According to PBEsol ΔSCF on r2SCAN+rVV10 geometries, an S atom (in F3S; bonded to 3 F, and to O of the surface) of reacted SF4 (split into F3S (on O) and F (on Hf)) on hydroxyl-covered monoclinic HfO₂(1̄11) with OH densities of 2.3 nm⁻² (terminal) and 2.3 nm⁻² (bridging) (at a coverage of 0.76/nm²) (remark: its lab check passed, but had no case like this; other products may be lower; less sure, as electrons probably drifted into a level that the hole pulls down) has a core-level S 2p3/2 binding energy (from the vacuum level of the adsorbate-free surface, calibrated to one measured line) of 173.91 eV.